First-principles data

According to DFT (PBEsol), an O atom occupying a N lattice site (site 1 of 2) in HfZr2N3 (hafnium zirconium nitride) (C2/m) (with 16.7% oxygen) has a DOS near E_F (about ±0.4 eV) of 0.336 states/eV per atom.
At the DFT (PBEsol) level, a Fe atom occupying a Co lattice site in A15 V3Co (1/8 substitution) shows a DOS near E_F (about ±0.4 eV) of 0.937 states/eV per atom.
According to DFT-LDA, a Co atom occupying a Ni lattice site (site 2 of 2) in intermetallic Fe3Ni2 (P4/mmm) (with 25% cobalt) has a DOS near E_F (about ±0.4 eV) of 1.160 states/eV per atom, a spin polarization around the Fermi energy of -16.93 %, a net spin magnetisation per cell of 17.93 μB and a highest spin magnetic moment among all atomic sites of 2.542 μB.
At the DFT (PBE) level, a neutral missing C atom in Zr2CN (P4/mmm) (simulation box of 32 atoms) shows a DOS near E_F (about ±0.4 eV) of 0.261 states/eV per atom.
According to PBE+D3(BJ), an I atom occupying a Se lattice site (next to 3 Mo) in TiMoSe4 (titanium molybdenum selenide) (P-6m2) (1/16 substitution) has a DOS near E_F (about ±0.4 eV) of 0.273 states/eV per atom.
According to DFT (PBE), a Ga atom occupying a Si lattice site in MoSiC2 (R3m) (1/7 substitution) (remark: doubtful: the average over energy may be far from the value at the Fermi level itself, and can even change the other way) has a DOS near E_F (about ±0.4 eV) of 0.437 states/eV per atom.
According to rev-vdW-DF2, HfZrCN (P3m1) has a DOS near E_F (about ±0.4 eV) of 0.306 states/eV per atom.
At the r2SCAN meta-GGA level, AlB2-type titanium diboride shows a DOS near E_F (about ±0.4 eV) of 0.124 states/eV per atom.
At the DFT (PBEsol) level, a neutral missing Ir atom (6-fold site) in Sc4Ir7Si6 (scandium iridium silicide) (Im-3m) (simulation box of 34 atoms) shows a DOS near E_F (about ±0.4 eV) of 0.477 states/eV per atom.
According to DFT-LDA, alpha-tin (Fd-3m) has a DOS near E_F (about ±0.4 eV) of 0.073 states/eV per atom, a G_VRH of 24.19 GPa, an E_VRH of 61.69 GPa, an elastic modulus C11 of 68.84 GPa, an elastic modulus C12 of 34.25 GPa and an elastic modulus C44 of 30.28 GPa. As measured, Sn (Fd-3m) has a C11 of 69 GPa (semiconducting form), a C12 of 29 GPa (diamond) and a C44 of 36.2 GPa (semiconducting form). As measured, Sn (I41/amd) has a shear modulus of 20.8 GPa (polycrystal, rolled). As measured, Sn (β, I41/amd) has a Young's modulus of 54 GPa.
At the DFT (PBE) level, Mg substituting for Li (next to 4 As, 4 Fe and 1 P) in Li2Fe2PAs (P4mm) (25% Mg) shows a DOS near E_F (about ±0.4 eV) of 0.492 states/eV per atom.
According to DFT-LDA, pyrite-type palladium diarsenide has a DOS near E_F (about ±0.4 eV) of 0.270 states/eV per atom.